Simulation summary

| compound | space group | case | theory | result |
|---|---|---|---|---|
| CoCu$_2$Al | P3m1 | at 10 GPa | RPBE | calculated bandgap energy 0.00 eV |
| Cu$_6$Ir$_3$Pt | P$\bar{6}$m2 | at 6 GPa | GGA-PBEsol | dilatation ΔV/V -2.451 % |